Within PET-MAD-S 1.6 (machine-learned potential), AgMg2GaSe4 (space group Pmn21) is found to have a shear modulus (Hill average) of 17.52 GPa, a Young's modulus (Hill average) of 47.02 GPa, a highest zone-centre vibration of the computed cell of 300.1 cm⁻¹, a Poisson's ratio (Hill average) of 0.342, a longitudinal speed of sound in a polycrystal of 4.080 km/s and a transverse speed of sound in a polycrystal of 1.999 km/s.
Within GGA-PBEsol, Al3InPAs3 (space group Amm2) is found to have a shear modulus (Hill average) of 37.02 GPa, a Young's modulus (Hill average) of 94.59 GPa, an energy of mixing from In4PAs3 and Al4PAs3 in the Amm2 structure of 7.652 meV/atom, a Poisson's ratio (Hill average) of 0.278, a Vickers hardness (empirical estimate) of 5.590 GPa and a longitudinal speed of sound in a polycrystal of 5.489 km/s.
SnSi5C4Ge2 (space group P3m1) was studied in PET-OMAD-S (machine-learned potential), where its shear modulus (Hill average) equals 64.62 GPa, its Young's modulus (Hill average) equals 166.2 GPa, its elastic constant C11 equals 203.9 GPa, its elastic constant C12 equals 76.75 GPa, its elastic constant C13 equals 83.25 GPa and its elastic constant C33 equals 286.4 GPa.
VCrSe2 (space group P-3m1) was studied in SevenNet-0 (machine-learned potential) (remark: not the ground state), where its shear modulus (Hill average) equals 31.68 GPa, its Young's modulus (Hill average) equals 73.45 GPa, its elastic constant C11 equals 62.98 GPa, its elastic constant C12 equals 19.15 GPa, its elastic constant C13 equals 18.16 GPa and its elastic constant C33 equals 89.66 GPa.
Hg5STe4 (space group Imm2) was studied in Stillinger-Weber (force field), where its shear modulus (Hill average) equals 14.95 GPa, its Young's modulus (Hill average) equals 40.51 GPa, its Poisson's ratio (Hill average) equals 0.355, its longitudinal speed of sound in a polycrystal equals 2.866 km/s, its transverse speed of sound in a polycrystal equals 1.359 km/s and its elastic Debye temperature equals 143.8 K.
Within PET-MAD-S 1.6 (machine-learned potential), Au3Al2GaTe6 (space group Cm) is found to have a shear modulus (Hill average) of 14.52 GPa, a Young's modulus (Hill average) of 39.62 GPa, a highest zone-centre vibration of the computed cell of 330.7 cm⁻¹, an energy of mixing from AuGaTe2 and AuAlTe2 in the R3m structure of -1.515 meV/atom, a Poisson's ratio (Hill average) of 0.364 and a longitudinal speed of sound in a polycrystal of 3.194 km/s.
scandium orthoaluminate (space group Imma) was studied in SevenNet-l3i5 (machine-learned potential), where its shear modulus (Hill average) equals 80.02 GPa, its Young's modulus (Hill average) equals 211.7 GPa, its highest zone-centre vibration of the computed cell equals 726.5 cm⁻¹, its Poisson's ratio (Hill average) equals 0.323, its longitudinal speed of sound in a polycrystal equals 8.659 km/s and its transverse speed of sound in a polycrystal equals 4.431 km/s. In the lab, ScAlO3 (perovskite, Pnma) shows a shear modulus of 140 GPa (isotropic aggregate), a longitudinal speed of sound of 10.08 km/s (isotropic aggregate value) and a transverse speed of sound of 5.72 km/s (isotropic aggregate value).
Co5NiCu2 (space group P2/m) was studied in EAM (force field), where its shear modulus (Hill average) equals 64.18 GPa, its Young's modulus (Hill average) equals 169.7 GPa, its highest zone-centre vibration of the computed cell equals 311.7 cm⁻¹ and its energy of mixing from Ni3Cu and Co3Cu in the R-3m structure equals 0.564 meV/atom.
Within MACE-MPA-0 (machine-learned potential), Co3Pt2Al (space group P2/m) is found to have a shear modulus (Hill average) of 90.89 GPa, a Young's modulus (Hill average) of 237.8 GPa and a Poisson's ratio (Hill average) of 0.308.
Within GGA-PBEsol, Si6Ge3CSn2 (space group P1) is found to have a shear modulus (Hill average) of 48.62 GPa, a Young's modulus (Hill average) of 121.7 GPa, a highest zone-centre vibration of the computed cell of 659.0 cm⁻¹ and an energy of mixing from Si3Ge2Sn and Si3C2Sn in the Cm structure of 42.73 meV/atom.
FeCoNi2 (space group Pmmm) was studied in EAM (force field), where its shear modulus (Hill average) equals 64.42 GPa, its Young's modulus (Hill average) equals 170.7 GPa, its Poisson's ratio (Hill average) equals 0.325, its longitudinal speed of sound in a polycrystal equals 5.352 km/s, its transverse speed of sound in a polycrystal equals 2.726 km/s and its elastic Debye temperature equals 407.4 K.
Within GGA-PBEsol, CsRbPdCl6 (space group F-43m) is found to have a shear modulus (Hill average) of 7.16 GPa, a Young's modulus (Hill average) of 18.07 GPa, a highest zone-centre vibration of the computed cell of 340.1 cm⁻¹, an energy of mixing from Rb2PdCl6 and Cs2PdCl6 in the Fm-3m structure of 2.611 meV/atom, a Poisson's ratio (Hill average) of 0.262 and a longitudinal speed of sound in a polycrystal of 2.498 km/s.